DFT results

r²SCAN gives CdCu2S2Se2Si (Fmm2, #42) a specific heat at constant volume at 298 K of 0.371 J/g·K. r2SCAN+rVV10 gives Bi2CaSr2 (P-3m1, #164) a specific heat at constant volume at 298 K of 0.193 J/g·K. r²SCAN gives YNiSb (F-43m) a specific heat at constant volume at 298 K of 0.265 J/g·K. r²SCAN predicts that cesium indium diphosphate (P2_1/c, #14) has a specific heat at constant volume at 298 K of 0.439 J/g·K. r²SCAN gives K2Y4Cu4Se9 (C2/m) a specific heat at constant volume at 298 K of 0.327 J/g·K. r²SCAN gives RbBrO4 (Pnma) a specific heat at constant volume at 298 K of 0.499 J/g·K. r²SCAN predicts that AlS6Sc2Y (R3, #146) has a specific heat at constant volume at 298 K of 0.564 J/g·K. r²SCAN predicts that B2Ba2ClO6Y (P2_1/m, #11) has a specific heat at constant volume at 298 K of 0.416 J/g·K. r2SCAN+U gives nickel fluosilicate (R-3, #148) a specific heat at constant volume at 298 K of 0.739 J/g·K. r²SCAN gives CuGaSeS (Cc) a specific heat at constant volume at 298 K of 0.377 J/g·K. r2SCAN+U gives MnO7P2Zn (P2_1/c, #14) a specific heat at constant volume at 298 K of 0.619 J/g·K. r²SCAN gives KH2PO2 (C2/c) a specific heat at constant volume at 298 K of 0.837 J/g·K. r²SCAN gives Ga2O14P4Sr (P-1, #2) a specific heat at constant volume at 298 K of 0.582 J/g·K. r²SCAN gives perovskite rubidium copper trifluoride (I4/mcm, #140) a specific heat at constant volume at 298 K of 0.541 J/g·K. r2SCAN+rVV10 predicts that FIrSe2 (R3m, #160) has a specific heat at constant volume at 298 K of 0.245 J/g·K. r²SCAN gives MnSc2ZrS6 (R3) a specific heat at constant volume at 298 K of 0.530 J/g·K. r²SCAN gives HfRuTe (F-43m) a specific heat at constant volume at 298 K of 0.175 J/g·K. r2SCAN+rVV10 gives BiO3Sb (Pnnm, #58) a specific heat at constant volume at 298 K of 0.270 J/g·K. r²SCAN predicts that GaAl3P4 (P-43m) has a specific heat at constant volume at 298 K of 0.604 J/g·K. r2SCAN+rVV10 gives HPRa (R3m, #160) a specific heat at constant volume at 298 K of 0.229 J/g·K. r2SCAN+rVV10 gives Bi2MgNa2Sr (Pmc2_1, #26) a specific heat at constant volume at 298 K of 0.252 J/g·K. r2SCAN+U gives O7Si2VZr (C2, #5) a specific heat at constant volume at 298 K of 0.592 J/g·K. r²SCAN gives BaSrO2 (R-3m) a specific heat at constant volume at 298 K of 0.357 J/g·K. r²SCAN predicts that InN4PZn2 (Pmn2_1, #31) has a specific heat at constant volume at 298 K of 0.413 J/g·K.